Simulation summary

* removal of the CF3C(O)CC(CF3)O ligand from adsorbed Rh(CF3C(O)CC(CF3)O) on Rh(211) to form Rh* + CF3C(O)CC(CF3)O*: rev-vdW-DF2 (remark: an earlier saddle may be higher) TS Rh···C distance (bond cleavage) 2.47 Å, ν‡ (magnitude of the imaginary frequency, fixed slab) 91 cm⁻¹, net Bader charge on the adsorbate in the activated complex -0.91 e, ZPE correction to the forward barrier -0.03 eV
* the reaction Rh(CH3)(CO)2* + H* → Rh(CO)2* + CH4* on Al/Rh-terminated RhAl(110): rev-vdW-DF2 TS Rh···C distance (bond cleavage) 2.21 Å, TS C···H distance (bond formation) 1.59 Å, ν‡ (magnitude of the imaginary frequency, fixed slab) 610 cm⁻¹, net Bader charge on the adsorbate in the activated complex -0.71 e, ZPE correction to the forward barrier -0.03 eV